DFT results

At the r2SCAN+D4 level, zinc-blende cadmium sulphide (+0.75% shear strain between [110] and [001]) shows an electron effective mass m* of 0.15 m0. Experiment gives unstrained CdS (phase not stated) an electron mass of 0.21 m_e (averaged effective mass). At the r2SCAN+D3(BJ) level, C₆N₆O₃ (No. 4) (+2.25% biaxial strain in the (001) plane) (remark: doubtful: the cell may not be fully relaxed) shows an electron effective mass m* of 2.75 m0. According to DFT (r2SCAN), gamma-silicon nitride (No. 227) has an electron effective mass m* of 0.38 m0. Experimentally, Si3N4 (amorphous) has an electron mass of 0.5 m_e (film, approximate value). At the PBEsol+D3 level, Rb₂KCs₃Te₆ (No. 44) shows an electron effective mass m* of 0.30 m0. At the DFT-PBEsol level, Li5PSe (P4/mmm) shows an electron effective mass m* of 0.46 m0. At the N12 level, C₄H₃N₃ (No. 7) (+4.5% uniaxial strain along [001]) (remark: doubtful) shows an electron effective mass m* of 3.43 m0. At the mBJ level, HfSi₂O₆ (No. 21) shows an electron effective mass m* of 4.98 m0. At the HSE06+D3 level, C₁₈H₁₀I₂N₂ (No. 14) (remark: doubtful: two programs disagree under rVV10) shows an electron effective mass m* of 2.93 m0.